Computed values

crystal & symmetry & case & functional & remark & result \\
\hline
δ-Ni$_{2}$Si(100) slab in which one Ni atom 0.7 Å below the Ni-terminated surface is replaced by In & - & b < a < c setting, In relaxes off-site & r2SCAN+rVV10 on rescaled rev-vdW-DF2 geometries & the same calculation in rev-vdW-DF2 missed its lab check on pure metals; reference state: a host atom moved far off its site & segregation energy (from the like site 3.8 Å deep, negative if this site is favored) -2.58 eV \\
Nb & Im-3m & La on Nb's site at the coherent twin boundary on (112), after sliding sideways from the ideal structure & r2SCAN meta-GGA & not checked against measurements & segregation energy (on the site nearest the fault plane, negative if bound) -0.090 eV \\